First-principles data

* Ni₅Pt₃Si₄ (space group P3m1), (101̄0) in-plane biaxial strain of +2.25%: PBEsol density of states within about 0.4 eV of the Fermi level 0.415 states/eV per atom, energy relative to the unstrained cell 6.916 meV/atom, mean in-plane stress, positive in tension 4.306 GPa
* YScGa2N4 (space group P2/m): LDA calculated band gap 1.29 eV
* TiHfY₂O₇ (space group Cm), (010) in-plane biaxial strain of -1%: PBE hole mass (harmonic mean over directions) 1.526 m_e, energy relative to the unstrained cell 1.633 meV/atom, mean in-plane stress, positive in tension -1.602 GPa
* SnSi₅C₆ (space group R3), +1.6% biaxial strain parallel to (0001), zero out-of-plane strain: PBE+D3(BJ) hole mass (harmonic mean over directions) 0.611 m_e